compound; space group; system; method; remark; result
amorphous SiO2 surface with 4.1 OH groups per nm²; -; "band of the C-C stretch of CH3 bonded to C (mixed with the N-C stretch of CH2 bonded to C and N; the lower in wavenumber of 2 such; one mode per cell) at the reacting site before the step (O)2Hf(NEtMe)2* + H2O → (O)2Hf(NEtMe)(OH)* + HNEtMe (earlier: Hf(NEtMe)4 binds at O-H and loses NEtMe as HNEtMe, then the grafted group loses NEtMe as HNEtMe to another O-H), 1.5 nm² supercell"; PBEsol; "not checked against measurements; one small patch, and a learned potential made the glass; rough, from few k-points"; IR intensity per cell summed over both in-plane directions 57 km/mol
HfSi2; Cmcm; free-standing 0.82 nm diameter [100] nanowire, 12 atoms/cell, cell formula Hf4Si8; PBEsol + non-self-consistent spin-orbit coupling on rescaled r²SCAN geometries; partly reconstructed from the ideal cut; Fermi-level DOS per atom 0.715 states/(eV atom)
N dangling bond backed by three Ga, with the N replaced by Se, near the SiO2/polar Al0.25Ga0.75N interfaces; -; 1.1 Å from the SiO2/N-face Al0.25Ga0.75N(000-1) interface (interface 2), on the Al0.25Ga0.75N side; HSE06; "one site in one model; the defect moves or rebonds away from this site"; "net spin magnetic moment in charge state +1 1 μB; shortest bond length of the Se atom, to O, charge state +1 2.165 angstrom; Q(Se) from IAO analysis, charge state +1 0.20 e; maximum Hirshfeld spin moment on a single atom (O), charge state +1 0.46 μB"
splitting of Ge(OH)3-OSiH3 (model cluster for the oxide of SiGe) at its Ge–O bond with HF2⁻ as the etchant in aqueous medium; -; associative attack at 1 molar etchant, with 2 more water molecules included explicitly; ωB97M-V/SMD//B3LYP-D4; this method missed its lab check; "free energy of the pre-reaction complex with respect to the isolated reactants at 25 °C 5.6 kJ/mol; Gibbs free energy of the first transition state (Ge-F bond formation) relative to the separated reactants at 25 °C 20.1 kJ/mol; relative Gibbs energy of the intermediate adduct (25 °C, separated reactants taken as zero) 7.1 kJ/mol; free energy of the second transition state (Ge–O bond breaking and hydrogen transfer) with respect to the isolated reactants at 25 °C 35.0 kJ/mol; free energy of the product complex with respect to the isolated reactants at 25 °C -11.2 kJ/mol"
initially bare β-Si3N4(10-10) surface after substitution of 3 Br for each of 2.3 N atoms per nm²; -; reaction N(surface) + 3 HBr(g) → 3 Br(surface) + NH3(g), surface unit cell of 1.32 nm²; rev-vdW-DF2//r²SCAN+rVV10; "not checked against measurements; a rebuilt layer, which a real surface needn't reach"; "cumulative average reaction energy up to this coverage, starting from zero -4.54 eV; average reaction energy from 1.5 per nm² to this coverage -3.14 eV"
one-layer-thick 2D WSe2; -; one impact of a neutral 35 eV Ar atom, impinging along the normal, 0.1 Å off the middle of the widest gap between top atoms, lateral distances 1.81 Å and 1.94 Å to two Se atoms at the top, 0 K slab; RPBE molecular dynamics; "not checked against measurements; one trajectory, not a mean"; largest energy transferred to a single slab atom 2.56 eV
amorphous HfO2 with 6.7 OH per nm², then with OH replaced by Br at 6.7 per nm²; -; recoil ejection of HfBr2 from the surface, 11.31 eV recoil of HfBr2 as a whole along the outward surface normal, 2 Hf-O and 1 Hf-Br bonds to the surface, Hf 2.07 Å below the highest atom, 1.19 nm² cell, 0 K, single trajectory, departing fragment = kicked atoms plus any ligands still attached, minus any atoms that broke away; r²SCAN molecular dynamics; "may be off, as the trajectory didn't conserve energy well; a learned potential made the glass"; "kinetic energy associated with the fragment's normal velocity at 191.23 fs 3.80 eV; kinetic energy associated with the fragment's normal velocity at 227.13 fs 3.56 eV; kinetic energy associated with the fragment's normal velocity at 262.97 fs 2.84 eV; kinetic energy associated with the fragment's normal velocity at 307.73 fs 1.69 eV; kinetic energy associated with the fragment's normal velocity at 363.93 fs 1.05 eV"
diamond (C); -; silicon at a substitutional site neighboring the carbon self-interstitial (Si_C–C_i), charge +1, spin 1/2, about Cs symmetry, nucleus: C with 3 C at 1.30 to 1.40 Å, part of the defect, 1.3 Å from the atom with the most spin; HSE06; -; "smallest-magnitude principal value of the ¹³C hyperfine tensor -16.7 MHz; ¹³C hyperfine tensor eigenvalue with the second-largest absolute value -19.8 MHz; principal ¹³C hyperfine coupling constant of largest magnitude -25.0 MHz; core polarisation term of the ¹³C isotropic HFCC 0.79 MHz"
HfSiO4; I4_1/amd; gold-for-hafnium substitution (Au_Hf); HSE06; -; FWHM at room temperature of the luminescence from electron capture by a centre of charge -1 0.81 eV
atomic H adsorbed on Ni/Si-terminated NiSi(111) precovered with 2.6 PF3 per nm²; -; 1.16 nm² cell; rev-vdW-DF2; this method missed its lab check on clean surfaces; "H2(g)-referenced formation energy -0.75 eV; E_ads − E_ads(clean surface), positive if weaker -0.14 eV"
fivefold site on the (01-12) surface of GaF3; -; reaction Ga(SCH3)* + 2 F* → Ga vacancy + GaF2(SCH3)(g) at a top Ga atom (originally bonded to 5 F), surface unit cell of 2.01 nm²; r²SCAN+rVV10; not checked against measurements; desorption energy of the etching product 4.72 eV
GeSi3; P-4m2; niobium-for-silicon substitution (Nb_Si), ordered alloy, Wyckoff 2g, site coordination 2 Si + 2 Ge, d_avg = 2.38 Å; DD-RSH-CAM; -; niobium displacement from the lattice site in the 0 charge state 0.00 angstrom
bare WC(0001), ending in W; -; ordered monolayer of the carboxylic acid C5H10O2 (R-COOH → RCOO* + ½ H2, R = butyl), 5.47 molecules per nm², 2 per cell; rev-vdW-DF2; a carboxylate has bent over, and binds through its carbon too; "gauche defect count of the molecular tails 0 per cell; mean count of surface attachment bonds 3.5 per molecule; average distance from the adsorbate's O to the surface W atoms it is bonded to 2.06 angstrom; average distance from the adsorbate's C to the surface W atoms it is bonded to 2.49 angstrom"
CoSi; P2_13; free-standing 0.76 nm thick (111) film, asymmetric 12-layer slab, Co-terminated top cut 0.71 Å above the underlying Si layer, ordered N adlayer of 3 atoms nm⁻² on top; PBEsol on rescaled r²SCAN geometries; this method missed its lab check on elements' work functions; work function Φ averaged over both faces 5.21 eV
amorphous In-Ga oxide (In:Ga = 1:1); -; "O atom (bonded to 3 In; 3.30 Å from the defect) at an O vacancy (charge +2; the missing O was bonded to 2 In and 1 Ga; nearest metals In at 2.3 Å, In at 2.4 Å, Ga at 3.3 Å, In at 3.4 Å and In at 3.6 Å)"; HSE06 on r²SCAN geometries; "such values missed their lab check; a learned potential made the glass"; ¹⁷O QCC (C_Q) 5.99 MHz
cassiterite (SnO2); -; indium-for-tin substitution (In_Sn), charge +1, spin 1, about C2v symmetry, nucleus: Sn with 6 O at 2.00 to 2.17 Å, 2.17 Å from the atom with the most spin, mean of 2 alike; HSE06; the isotropic part lacks core polarization; "Fermi contact term of the ¹¹⁹Sn hyperfine interaction 59.8 MHz; anisotropic part (A∥ − a)/2 of the ¹¹⁹Sn hyperfine interaction 2.29 MHz"